Relaxed structures from a DFT study of interstitial Ru inside the layer in free-standing monolayer 2H-WSe2

They can include metastable forms and reference structures, such as a clean host or a free molecule. Learned potentials proposed many of the starting structures, and made any amorphous part.

A slab (RuSe72W36, charge -1, net moment 1 μB), relaxed in r2SCAN+rVV10:
109
Lattice="19.7951 0 0 -9.8975 17.143 0 0 0 19" pbc="T T F"
Se 4.741 16.083 7.733
Se 6.627 1.911 7.835
Se 9.911 1.91 7.829
Se 13.207 1.894 7.838
Se 0.038 2.178 7.779
Se 4.97 4.782 7.835
Se 8.264 4.769 7.837
Se 11.562 4.762 7.84
Se 14.864 4.753 7.839
Se -1.653 4.948 7.758
Se 1.694 4.923 7.789
Se 6.614 7.628 7.832
Se 9.907 7.623 7.833
Se 13.198 7.62 7.834
Se -3.315 7.672 7.832
Se 0.009 7.693 7.831
Se 3.325 7.673 7.828
Se -4.949 10.486 7.826
Se -1.651 10.49 7.824
Se 1.635 10.485 7.823
Se 4.939 10.472 7.824
Se 8.245 10.476 7.837
Se 11.55 10.481 7.84
Se -6.556 13.323 7.831
Se -3.27 13.311 7.83
Se -0.013 13.321 7.822
Se 3.236 13.281 7.823
Se 6.527 13.291 7.833
Se 9.891 13.332 7.84
Se -4.798 16.139 7.761
Se 8.07 16.082 7.797
Se -1.619 16.181 7.828
Se 1.596 16.17 7.83
Se 16.556 1.829 7.922
Se 3.334 1.898 7.896
Se -8.114 16.139 7.85
W 9.892 0.003 9.499
Ru 1.035 0.582 9.503
W 18.54 0.644 9.503
W 11.558 2.85 9.5
W 14.853 2.845 9.5
W 4.994 2.879 9.5
W 8.274 2.86 9.499
W 1.693 3.123 9.501
W -1.626 3.2 9.501
W 6.615 5.73 9.499
W 9.912 5.721 9.499
W 13.215 5.715 9.5
W -3.298 5.777 9.5
W 0.014 5.81 9.5
W 3.328 5.79 9.5
W -4.96 8.597 9.499
W -1.653 8.611 9.499
W 1.663 8.611 9.499
W 4.966 8.592 9.499
W 8.258 8.573 9.499
W 11.553 8.571 9.5
W -6.578 11.431 9.5
W -3.292 11.419 9.499
W -0.008 11.432 9.499
W 3.276 11.402 9.499
W 6.566 11.409 9.5
W 9.893 11.432 9.5
W 4.839 14.247 9.5
W 8.187 14.194 9.501
W 11.576 14.211 9.501
W -4.883 14.288 9.499
W -1.633 14.274 9.499
W 1.615 14.259 9.499
W 6.255 16.861 9.5
W -6.329 16.992 9.5
W -3.248 17.122 9.499
W 3.236 17.103 9.5
Se 16.555 1.83 11.079
Se 3.334 1.898 11.104
Se 6.628 1.91 11.163
Se 9.911 1.91 11.17
Se 13.206 1.894 11.161
Se 0.038 2.18 11.225
Se 4.97 4.782 11.165
Se 8.264 4.769 11.161
Se 11.562 4.762 11.159
Se 14.864 4.754 11.161
Se -1.653 4.95 11.242
Se 1.694 4.924 11.211
Se 6.614 7.628 11.166
Se 9.907 7.623 11.166
Se 13.198 7.621 11.165
Se -3.315 7.672 11.167
Se 0.009 7.693 11.168
Se 3.325 7.673 11.171
Se -4.949 10.486 11.173
Se -1.651 10.491 11.174
Se 1.635 10.485 11.176
Se 4.938 10.472 11.175
Se 8.245 10.476 11.162
Se 11.55 10.48 11.16
Se -6.555 13.322 11.169
Se -3.27 13.311 11.168
Se -0.013 13.321 11.177
Se 3.236 13.281 11.176
Se 6.527 13.29 11.167
Se 9.891 13.332 11.161
Se -8.111 16.138 11.154
Se -4.797 16.138 11.238
Se 8.068 16.081 11.206
Se -1.619 16.181 11.17
Se 1.596 16.17 11.169
Se 4.74 16.083 11.267

A slab (RuSe72W36, charge -2), relaxed in r2SCAN+rVV10:
109
Lattice="19.7951 0 0 -9.8975 17.143 0 0 0 19" pbc="T T F"
Se 16.371 2.466 7.479
Se 8.673 15.801 7.48
Se 0.033 1.923 7.762
Se -1.635 5.005 7.765
Se -8.029 16.081 7.765
Se 3.343 1.893 7.868
Se 6.622 1.899 7.949
Se 1.662 4.804 7.868
Se 4.961 4.768 7.938
Se 14.782 4.904 7.928
Se 3.306 7.641 7.949
Se -3.315 7.71 7.945
Se 0.011 7.698 7.934
Se 9.989 13.206 7.928
Se -6.526 13.273 7.945
Se -4.874 16.159 7.934
Se 9.892 1.899 7.98
Se 13.157 1.862 7.971
Se 8.253 4.765 7.978
Se 11.534 4.769 7.985
Se 6.604 7.621 7.978
Se 9.9 7.62 8.001
Se 13.182 7.657 7.988
Se 11.573 10.444 7.988
Se -4.932 10.485 7.984
Se -1.643 10.508 7.975
Se 1.645 10.495 7.974
Se 4.942 10.473 7.98
Se 8.248 10.46 7.985
Se -3.267 13.322 7.975
Se 0.001 13.333 7.996
Se 3.267 13.318 8.003
Se 6.542 13.319 7.971
Se 4.87 16.145 8.014
Se -1.635 16.176 7.974
Se 1.62 16.169 8.003
Ru 17.586 0.628 8.286
W -1.7 3.109 9.342
W -9.703 16.972 9.343
W 1.647 2.855 9.475
W 14.839 2.929 9.502
W -0.011 5.757 9.542
W 8.307 14.243 9.503
W -6.566 17.111 9.542
W 4.945 2.846 9.581
W 8.241 2.856 9.636
W 11.537 2.857 9.638
W 3.288 5.716 9.581
W 6.592 5.71 9.629
W -3.267 5.785 9.557
W 13.173 5.761 9.643
W -1.648 8.605 9.623
W 1.656 8.586 9.622
W 4.945 8.565 9.636
W 6.594 11.419 9.638
W 9.927 11.383 9.643
W -8.169 14.277 9.557
W -4.918 14.269 9.623
W -3.282 17.14 9.622
W 9.891 5.712 9.654
W -4.952 8.597 9.651
W 8.243 8.566 9.654
W 11.551 8.573 9.671
W -6.577 11.412 9.651
W -3.286 11.435 9.654
W -0.001 11.43 9.656
W 3.284 11.408 9.652
W -1.648 14.283 9.656
W 1.624 14.27 9.678
W 4.886 14.266 9.683
W -0.025 17.139 9.652
W 3.252 17.097 9.683
W 6.351 16.999 9.809
Se -0.092 1.851 10.959
Se 16.521 1.985 11.109
Se 8.331 16.171 11.109
Se 3.241 1.897 11.19
Se 1.615 4.714 11.19
Se -1.639 4.786 11.214
Se 14.874 4.775 11.223
Se 9.924 13.35 11.223
Se -8.221 16.187 11.214
Se 6.569 1.907 11.279
Se 9.89 1.911 11.308
Se 13.245 1.941 11.256
Se 4.915 4.741 11.256
Se 8.229 4.756 11.305
Se 11.55 4.758 11.31
Se -3.285 7.625 11.283
Se 0.004 7.607 11.26
Se 3.287 7.591 11.279
Se 6.585 7.605 11.305
Se 9.889 7.613 11.325
Se 13.207 7.63 11.332
Se -4.933 10.484 11.326
Se -1.645 10.473 11.318
Se 1.643 10.456 11.316
Se 4.952 10.466 11.308
Se 8.247 10.479 11.31
Se 11.562 10.478 11.332
Se -6.586 13.341 11.283
Se -3.299 13.338 11.318
Se -0.018 13.322 11.336
Se 3.268 13.281 11.337
Se 6.654 13.356 11.256
Se -4.956 16.199 11.26
Se -1.67 16.194 11.316
Se 1.59 16.188 11.338
Se 4.743 16.071 11.521

A slab (RuSe72W36, charge -2), relaxed in r2SCAN+rVV10:
109
Lattice="19.7951 0 0 -9.8975 17.143 0 0 0 19" pbc="T T F"
Se 4.742 16.085 7.735
Se 6.629 1.908 7.837
Se 9.912 1.91 7.831
Se 13.206 1.894 7.837
Se 0.045 2.167 7.782
Se 4.965 4.785 7.84
Se 8.262 4.769 7.839
Se 11.563 4.763 7.842
Se 14.865 4.754 7.839
Se -1.656 4.94 7.76
Se 1.694 4.927 7.783
Se 6.613 7.631 7.834
Se 9.907 7.626 7.836
Se 13.2 7.622 7.835
Se -3.311 7.671 7.831
Se 0.009 7.689 7.836
Se 3.321 7.678 7.825
Se -4.946 10.484 7.829
Se -1.649 10.491 7.823
Se 1.632 10.487 7.821
Se 4.934 10.473 7.826
Se 8.243 10.48 7.838
Se 11.55 10.484 7.842
Se -6.543 13.317 7.819
Se -3.268 13.314 7.835
Se -0.011 13.32 7.821
Se 3.236 13.283 7.824
Se 6.516 13.286 7.823
Se -4.796 16.138 7.756
Se 8.065 16.074 7.799
Se -1.617 16.179 7.828
Se 1.597 16.17 7.829
Se 16.547 1.83 7.925
Se 3.341 1.905 7.894
Se 9.894 13.344 7.853
Se -8.111 16.129 7.865
W 9.894 0.002 9.5
Ru 1.05 0.594 9.503
W 18.569 0.626 9.503
W 11.56 2.85 9.5
W 14.849 2.845 9.5
W 4.992 2.875 9.5
W 8.275 2.86 9.5
W 1.712 3.135 9.501
W -1.627 3.186 9.501
W 6.615 5.733 9.5
W 9.911 5.722 9.5
W 13.216 5.717 9.5
W -3.293 5.781 9.5
W 0.016 5.801 9.5
W 3.312 5.804 9.5
W -4.955 8.594 9.5
W -1.653 8.614 9.5
W 1.665 8.618 9.5
W 4.962 8.593 9.5
W 8.256 8.578 9.5
W 11.554 8.573 9.5
W -6.573 11.435 9.5
W -3.288 11.417 9.5
W -0.008 11.433 9.5
W 3.271 11.403 9.5
W 6.558 11.413 9.5
W 9.891 11.436 9.5
W -8.186 14.195 9.5
W 4.842 14.244 9.5
W 8.154 14.189 9.501
W -4.887 14.291 9.5
W -1.626 14.275 9.5
W 1.614 14.259 9.5
W 6.258 16.868 9.5
W -6.311 17.01 9.5
W -3.248 17.109 9.5
W 3.235 17.102 9.5
Se 16.546 1.83 11.077
Se 3.342 1.905 11.107
Se 9.894 13.343 11.148
Se -8.107 16.128 11.138
Se 6.629 1.907 11.163
Se 9.912 1.91 11.169
Se 13.205 1.894 11.163
Se 0.045 2.17 11.222
Se 4.965 4.785 11.16
Se 8.262 4.769 11.161
Se 11.562 4.763 11.158
Se 14.865 4.755 11.161
Se -1.656 4.94 11.241
Se 1.694 4.927 11.217
Se 6.613 7.63 11.166
Se 9.907 7.626 11.164
Se 13.2 7.622 11.165
Se -3.311 7.671 11.169
Se 0.009 7.689 11.164
Se 3.321 7.678 11.174
Se -4.946 10.484 11.171
Se -1.649 10.491 11.177
Se 1.632 10.487 11.178
Se 4.934 10.473 11.174
Se 8.242 10.48 11.162
Se 11.55 10.484 11.158
Se -6.543 13.317 11.181
Se -3.268 13.314 11.164
Se -0.011 13.32 11.178
Se 3.236 13.283 11.175
Se 6.516 13.286 11.177
Se -4.795 16.138 11.243
Se 8.062 16.072 11.204
Se -1.617 16.179 11.171
Se 1.597 16.17 11.17
Se 4.741 16.085 11.265

A slab (RuSe72W36, charge -2, net moment 2 μB), relaxed in r2SCAN+rVV10:
109
Lattice="19.7951 0 0 -9.8975 17.143 0 0 0 19" pbc="T T F"
Se 16.322 2.501 7.494
Se 8.686 15.764 7.516
Se 0.05 1.933 7.758
Se -1.638 5.002 7.796
Se -8.043 16.084 7.811
Se 3.352 1.894 7.896
Se 1.667 4.813 7.895
Se 14.767 4.941 7.934
Se 6.622 1.902 7.981
Se 9.885 1.905 7.998
Se 13.149 1.884 7.974
Se 4.964 4.773 7.971
Se 8.253 4.77 8.013
Se 11.527 4.781 8.017
Se 3.308 7.643 7.991
Se 6.605 7.62 8.026
Se 9.899 7.625 8.048
Se -3.317 7.714 7.98
Se 0.01 7.698 7.967
Se 13.175 7.665 8.03
Se 11.572 10.443 8.03
Se -4.939 10.487 8.025
Se -1.644 10.508 8.009
Se 1.643 10.491 8.01
Se 4.944 10.465 8.019
Se 8.249 10.455 8.035
Se 9.971 13.196 7.985
Se -6.538 13.275 7.988
Se -3.275 13.32 8.013
Se 0 13.331 8.022
Se 3.275 13.305 8.027
Se 6.546 13.294 8.007
Se 4.862 16.12 7.965
Se -4.877 16.162 7.962
Se -1.636 16.178 8.001
Se 1.627 16.171 8.014
Ru 17.569 0.635 8.185
W -1.694 3.071 9.336
W -9.741 16.999 9.36
W 1.653 2.86 9.495
W 14.797 2.981 9.517
W 4.946 2.852 9.612
W 3.29 5.713 9.616
W -3.289 5.777 9.582
W -0.008 5.75 9.569
W 8.29 14.248 9.564
W -8.187 14.273 9.6
W -6.564 17.117 9.572
W 6.612 -0.001 9.651
W 9.883 0.002 9.67
W 8.243 2.86 9.666
W 11.53 2.856 9.657
W 6.592 5.701 9.67
W 9.888 5.713 9.694
W 13.179 5.762 9.678
W -4.954 8.599 9.691
W -1.646 8.605 9.657
W 1.65 8.583 9.66
W 4.943 8.568 9.681
W 8.243 8.566 9.704
W 11.552 8.578 9.718
W -6.583 11.413 9.695
W -3.287 11.429 9.691
W -0.003 11.431 9.688
W 3.287 11.397 9.689
W 6.588 11.406 9.685
W 9.931 11.368 9.697
W -4.926 14.281 9.657
W -1.647 14.287 9.683
W 1.634 14.274 9.693
W 4.89 14.278 9.701
W 3.285 17.11 9.668
W 6.426 16.873 9.754
Se -0.096 1.862 10.979
Se 16.501 1.916 11.036
Se 3.24 1.9 11.218
Se -1.649 4.749 11.212
Se 1.612 4.711 11.218
Se -8.242 16.204 11.227
Se 8.357 16.168 11.174
Se 6.571 1.908 11.308
Se 9.894 1.908 11.333
Se 13.248 1.937 11.261
Se 4.912 4.739 11.296
Se 8.232 4.751 11.345
Se 11.55 4.751 11.34
Se 14.875 4.78 11.268
Se -3.284 7.616 11.313
Se -0.001 7.597 11.295
Se 3.283 7.587 11.317
Se 6.581 7.597 11.348
Se -6.591 13.349 11.322
Se -3.298 13.342 11.346
Se 6.632 13.349 11.3
Se 9.916 13.341 11.272
Se -4.958 16.207 11.295
Se -1.659 16.2 11.337
Se 1.623 16.201 11.337
Se 9.891 7.609 11.371
Se 13.208 7.627 11.373
Se -4.933 10.485 11.367
Se -1.642 10.473 11.354
Se 1.638 10.456 11.351
Se 4.944 10.462 11.356
Se 8.243 10.475 11.361
Se 11.568 10.476 11.386
Se -0.01 13.333 11.358
Se 3.272 13.291 11.359
Se 4.778 16.104 11.506

A slab (RuSe72W36, charge -2), relaxed in HSE06:
109
Lattice="19.7233 0 0 -9.8616 17.0809 0 0 0 19" pbc="T T F"
Se 4.717 16.015 7.741
Se 6.604 1.891 7.842
Se 9.874 1.895 7.835
Se 13.156 1.879 7.841
Se 0.051 2.167 7.797
Se 8.23 4.744 7.842
Se 11.518 4.738 7.845
Se 14.809 4.73 7.843
Se 4.945 4.762 7.845
Se -1.65 4.924 7.766
Se 1.687 4.915 7.787
Se -3.302 7.639 7.834
Se 3.309 7.649 7.829
Se 6.587 7.595 7.838
Se 9.869 7.589 7.839
Se 13.15 7.586 7.839
Se 0.007 7.661 7.837
Se -4.929 10.438 7.831
Se -1.645 10.447 7.827
Se 1.625 10.444 7.825
Se 4.915 10.43 7.828
Se 8.21 10.432 7.841
Se 11.508 10.436 7.846
Se 3.221 13.226 7.826
Se 6.494 13.232 7.83
Se -6.522 13.261 7.826
Se -3.256 13.256 7.837
Se -0.012 13.265 7.825
Se 8.028 16.007 7.806
Se -4.775 16.067 7.763
Se -1.61 16.111 7.83
Se 1.588 16.103 7.832
Se 16.49 1.811 7.931
Se 3.329 1.89 7.902
Se 9.86 13.278 7.853
Se -8.08 16.063 7.877
Ru 1.046 0.594 9.501
W 18.498 0.621 9.502
W 8.245 2.842 9.5
W 11.516 2.832 9.5
W 14.794 2.827 9.5
W 4.974 2.858 9.5
W 1.715 3.131 9.5
W -1.624 3.172 9.5
W 6.59 5.706 9.5
W 9.873 5.693 9.5
W 13.166 5.688 9.5
W -3.287 5.756 9.5
W 0.015 5.786 9.5
W 3.3 5.783 9.5
W 8.225 8.537 9.5
W 11.51 8.532 9.5
W -4.94 8.556 9.5
W -1.649 8.577 9.5
W 1.657 8.581 9.5
W 4.944 8.559 9.5
W -6.549 11.383 9.5
W -3.278 11.368 9.5
W -0.01 11.385 9.5
W 3.258 11.356 9.5
W 6.534 11.363 9.5
W 9.852 11.381 9.5
W 8.133 14.128 9.5
W 11.557 14.131 9.5
W -4.866 14.226 9.5
W -1.621 14.215 9.5
W 1.606 14.2 9.5
W 4.817 14.182 9.5
W 6.232 16.797 9.5
W -6.285 16.941 9.5
W -3.231 17.036 9.5
W 3.217 17.033 9.5
W -0.005 17.074 9.5
Se 16.49 1.811 11.07
Se 3.329 1.89 11.099
Se 9.86 13.278 11.148
Se -8.08 16.063 11.124
Se 6.605 1.891 11.158
Se 9.874 1.895 11.165
Se 13.156 1.879 11.159
Se 0.051 2.168 11.204
Se 8.23 4.744 11.158
Se 11.518 4.738 11.155
Se 14.809 4.73 11.157
Se 4.945 4.762 11.156
Se -1.65 4.924 11.234
Se 1.687 4.915 11.214
Se -3.302 7.639 11.165
Se 3.309 7.649 11.171
Se 6.587 7.596 11.163
Se 9.869 7.589 11.161
Se 13.15 7.586 11.161
Se 0.007 7.661 11.163
Se -4.929 10.438 11.169
Se -1.645 10.447 11.173
Se 1.625 10.444 11.175
Se 4.915 10.43 11.172
Se 8.21 10.432 11.159
Se 11.508 10.436 11.154
Se 3.22 13.226 11.174
Se 6.493 13.232 11.17
Se -6.522 13.26 11.174
Se -3.256 13.256 11.162
Se -0.012 13.265 11.175
Se 8.027 16.006 11.196
Se -4.775 16.067 11.238
Se -1.61 16.111 11.17
Se 1.588 16.103 11.167
Se 4.717 16.015 11.259

A slab (RuSe72W36, charge -2, net moment 2 μB), relaxed in HSE06:
109
Lattice="19.7233 0 0 -9.8616 17.0809 0 0 0 19" pbc="T T F"
Se 16.261 2.499 7.507
Se 8.662 15.703 7.532
Se 0.059 1.93 7.774
Se -1.636 4.992 7.806
Se -8.008 16.021 7.827
Se 3.343 1.888 7.91
Se 1.661 4.799 7.912
Se 14.71 4.93 7.944
Se 6.599 1.895 7.996
Se 9.847 1.897 8.011
Se 13.097 1.877 7.981
Se 4.946 4.757 7.989
Se 8.222 4.753 8.03
Se 11.484 4.766 8.032
Se 3.294 7.617 8.008
Se 6.58 7.594 8.043
Se 13.126 7.641 8.046
Se -3.307 7.691 7.995
Se 0.008 7.672 7.984
Se 4.923 10.427 8.039
Se 11.528 10.406 8.05
Se -4.923 10.45 8.043
Se -1.642 10.471 8.027
Se 1.634 10.451 8.029
Se 9.935 13.146 8
Se -6.513 13.225 8.002
Se 3.253 13.249 8.037
Se 6.518 13.245 8.024
Se -3.264 13.272 8.027
Se -0.004 13.28 8.038
Se 4.829 16.042 7.97
Se -4.857 16.101 7.979
Se -1.631 16.117 8.015
Se 1.616 16.109 8.027
Se 9.861 7.598 8.065
Se 8.218 10.415 8.052
Ru 17.516 0.642 8.192
W -1.687 3.065 9.338
W -9.703 16.939 9.365
W 1.652 2.851 9.505
W 14.737 2.976 9.519
W 4.929 2.84 9.625
W -0.011 5.733 9.58
W 3.277 5.695 9.629
W -3.28 5.761 9.591
W -8.156 14.215 9.612
W 8.265 14.195 9.577
W -6.537 17.059 9.582
W 6.59 -0.001 9.663
W 9.845 0.002 9.68
W 8.213 2.848 9.678
W 11.488 2.845 9.665
W 6.567 5.684 9.683
W 9.852 5.693 9.706
W 13.129 5.744 9.689
W 4.924 8.534 9.695
W 8.212 8.533 9.718
W 11.509 8.546 9.732
W -4.937 8.567 9.704
W -1.643 8.573 9.671
W 1.643 8.55 9.674
W 9.891 11.327 9.711
W -6.559 11.375 9.709
W -3.278 11.392 9.705
W -0.006 11.389 9.703
W 3.27 11.357 9.704
W 6.564 11.363 9.698
W -4.908 14.225 9.67
W -1.643 14.234 9.696
W 1.625 14.217 9.704
W 4.853 14.212 9.711
W 6.425 16.77 9.739
W 3.27 17.049 9.669
Se -0.1 1.855 10.977
Se 16.443 1.887 11.011
Se 3.228 1.894 11.227
Se -1.648 4.728 11.215
Se 1.604 4.694 11.225
Se -8.211 16.146 11.228
Se 8.343 16.106 11.183
Se 6.548 1.9 11.317
Se 9.86 1.901 11.34
Se 13.204 1.928 11.259
Se 4.894 4.721 11.304
Se 11.509 4.732 11.347
Se 14.821 4.761 11.273
Se -3.273 7.587 11.322
Se -0.004 7.568 11.305
Se 3.269 7.559 11.329
Se -6.568 13.302 11.333
Se 6.605 13.302 11.305
Se 9.881 13.293 11.283
Se -4.94 16.148 11.302
Se -1.652 16.141 11.346
Se 1.62 16.143 11.339
Se 8.201 4.733 11.353
Se 6.557 7.57 11.36
Se 9.854 7.581 11.381
Se 13.159 7.599 11.383
Se -4.917 10.447 11.376
Se -1.64 10.435 11.363
Se 1.629 10.416 11.362
Se 4.925 10.424 11.365
Se 8.211 10.437 11.373
Se 11.525 10.438 11.395
Se 3.251 13.241 11.375
Se -3.287 13.295 11.358
Se -0.012 13.284 11.368
Se 4.763 16.048 11.493

A slab (RuSe72W36, net moment 2 μB), relaxed in r2SCAN+rVV10:
109
Lattice="19.7951 0 0 -9.8975 17.143 0 0 0 19" pbc="T T F"
Se 8.248 16.19 6.855
Se 0.023 1.935 8.759
Se 3.31 1.91 8.799
Se 6.603 1.908 8.787
Se 9.894 1.908 8.787
Se 13.187 1.91 8.799
Se 16.474 1.935 8.759
Se -1.649 4.766 8.787
Se 1.66 4.775 8.777
Se 4.954 4.763 8.787
Se 8.248 4.762 8.791
Se 11.543 4.763 8.787
Se 14.837 4.775 8.777
Se -3.299 7.622 8.775
Se 0.001 7.622 8.775
Se 3.3 7.618 8.783
Se 6.6 7.614 8.787
Se 9.897 7.614 8.787
Se 13.197 7.618 8.783
Se -4.946 10.474 8.775
Se -1.649 10.476 8.777
Se 1.647 10.474 8.775
Se 4.943 10.461 8.777
Se 8.248 10.464 8.799
Se 11.554 10.461 8.777
Se -6.594 13.331 8.787
Se -3.296 13.332 8.775
Se -0.002 13.332 8.775
Se 3.296 13.331 8.787
Se 6.584 13.298 8.759
Se 9.913 13.298 8.759
Se -8.21 16.194 8.759
Se -4.932 16.192 8.777
Se -1.649 16.191 8.783
Se 1.634 16.192 8.777
Se 4.912 16.194 8.759
Ru 8.249 16.19 9.084
W 0.169 0.097 10.446
W 16.329 0.096 10.445
W 18.146 2.843 10.437
W 0.012 5.724 10.443
W 16.485 5.724 10.443
W -4.944 8.573 10.444
W -1.649 8.571 10.441
W 1.646 8.573 10.444
W -3.299 11.428 10.441
W 0.001 11.428 10.441
W 3.297 11.414 10.443
W 13.2 11.414 10.443
W 8.248 14.092 10.446
W -4.934 14.29 10.443
W -1.649 14.281 10.444
W 1.636 14.29 10.443
W 4.961 14.292 10.437
W 11.535 14.292 10.437
W 6.604 0.001 10.451
W 9.893 0.001 10.451
W 1.65 2.889 10.456
W 4.96 2.863 10.456
W 8.248 2.856 10.455
W 11.537 2.863 10.456
W 14.847 2.888 10.456
W 3.303 5.718 10.451
W 6.598 5.714 10.455
W 9.899 5.714 10.455
W 13.194 5.718 10.451
W 4.948 8.566 10.451
W 8.248 8.559 10.456
W 11.549 8.566 10.451
W 6.571 11.412 10.456
W 9.925 11.412 10.456
W -6.57 17.127 10.456
W 3.272 17.127 10.456
Se 8.249 16.19 11.894
Se 0.014 1.941 12.145
Se 3.307 1.908 12.11
Se 6.603 1.903 12.121
Se 9.894 1.903 12.121
Se 13.19 1.908 12.11
Se 16.483 1.941 12.145
Se -1.649 4.763 12.092
Se 1.655 4.784 12.122
Se 4.95 4.765 12.121
Se 8.248 4.762 12.12
Se 11.546 4.765 12.121
Se 14.842 4.784 12.122
Se -3.296 7.623 12.11
Se -0.002 7.623 12.11
Se 3.295 7.621 12.113
Se 6.596 7.616 12.121
Se 9.901 7.616 12.121
Se 13.202 7.622 12.113
Se -4.943 10.476 12.11
Se -1.649 10.476 12.105
Se 1.645 10.476 12.11
Se 4.933 10.46 12.122
Se 8.248 10.468 12.11
Se 11.564 10.46 12.122
Se -6.596 13.332 12.092
Se -3.296 13.328 12.11
Se -0.002 13.328 12.111
Se 3.298 13.332 12.092
Se 6.573 13.303 12.145
Se 9.924 13.303 12.145
Se -8.209 16.183 12.145
Se -4.926 16.183 12.122
Se -1.649 16.185 12.113
Se 1.628 16.183 12.122
Se 4.911 16.183 12.145

A slab (RuSe72W36, net moment 2 μB), relaxed in HSE06:
109
Lattice="19.7233 0 0 -9.8616 17.0809 0 0 0 19" pbc="T T F"
Se 8.217 16.132 6.851
Se 0.028 1.934 8.768
Se 3.3 1.905 8.815
Se 6.58 1.902 8.803
Se 9.858 1.902 8.803
Se 13.137 1.905 8.814
Se 16.41 1.933 8.768
Se -1.643 4.748 8.803
Se 4.937 4.747 8.803
Se 8.219 4.745 8.808
Se 11.5 4.746 8.803
Se 1.655 4.761 8.791
Se 14.783 4.76 8.791
Se -3.287 7.595 8.79
Se 0.001 7.595 8.79
Se 3.288 7.591 8.8
Se 6.576 7.585 8.803
Se 9.861 7.585 8.803
Se 13.149 7.591 8.8
Se -4.927 10.436 8.79
Se -1.643 10.438 8.793
Se 1.641 10.436 8.79
Se 4.923 10.421 8.791
Se 8.219 10.424 8.815
Se 11.514 10.421 8.791
Se 6.558 13.243 8.768
Se 9.879 13.244 8.768
Se -6.571 13.283 8.802
Se -3.283 13.283 8.79
Se -0.003 13.283 8.79
Se 3.284 13.283 8.802
Se -8.173 16.138 8.768
Se -4.911 16.133 8.791
Se -1.643 16.132 8.8
Se 1.625 16.133 8.791
Se 4.887 16.137 8.768
Ru 8.219 16.132 9.068
W 0.17 0.098 10.449
W 16.268 0.097 10.448
W 18.08 2.826 10.444
W 8.219 14.038 10.449
W 4.949 14.244 10.444
W 11.488 14.244 10.444
W 6.58 0.001 10.463
W 9.857 0.001 10.463
W 8.219 2.846 10.469
W 1.644 2.88 10.465
W 4.943 2.853 10.468
W 11.494 2.853 10.468
W 14.793 2.88 10.465
W 0.012 5.703 10.455
W 3.292 5.698 10.463
W 6.574 5.694 10.469
W 9.863 5.694 10.468
W 13.146 5.697 10.463
W 16.425 5.703 10.455
W -4.926 8.543 10.457
W -1.643 8.54 10.454
W 1.64 8.543 10.457
W 4.93 8.535 10.463
W 8.219 8.527 10.468
W 11.508 8.535 10.463
W -3.287 11.387 10.454
W 0.001 11.387 10.454
W 3.285 11.372 10.455
W 6.546 11.37 10.465
W 9.891 11.37 10.465
W 13.152 11.372 10.455
W -4.916 14.239 10.455
W -1.643 14.229 10.457
W 1.63 14.239 10.455
W -6.545 17.064 10.465
W 3.258 17.064 10.465
Se 8.219 16.132 11.883
Se 0.015 1.932 12.149
Se 3.294 1.901 12.116
Se 6.579 1.897 12.131
Se 9.859 1.897 12.131
Se 13.143 1.901 12.115
Se 16.422 1.932 12.148
Se -1.643 4.741 12.096
Se 4.933 4.748 12.131
Se 8.219 4.744 12.129
Se 11.505 4.748 12.131
Se 1.649 4.767 12.13
Se 14.789 4.766 12.13
Se -3.284 7.595 12.119
Se -0.002 7.595 12.119
Se 3.283 7.594 12.122
Se 6.572 7.589 12.131
Se 9.865 7.588 12.131
Se 13.155 7.594 12.122
Se -4.925 10.439 12.119
Se -1.643 10.438 12.114
Se 1.639 10.439 12.119
Se 4.914 10.423 12.13
Se 8.219 10.431 12.116
Se 11.523 10.423 12.13
Se -6.577 13.287 12.096
Se -3.285 13.28 12.119
Se -0.001 13.28 12.119
Se 3.291 13.287 12.096
Se 6.553 13.255 12.149
Se 9.885 13.255 12.149
Se -8.181 16.127 12.149
Se -4.909 16.125 12.13
Se -1.643 16.126 12.122
Se 1.623 16.124 12.13
Se 4.895 16.127 12.148
